Task: estimate the r2SCAN result for Sc₂Sr₄C [I4₁/amd] (remark: doubtful: a missing or small moment may come from starting with too little spin, or none).
Answer: electronic density of states near the Fermi level (within about 0.4 eV) 1.892 states/eV per atom

Q: What does PBEsol give for GaAuSc [P-62m]?
A: The formation enthalpy is -0.79 eV/atom.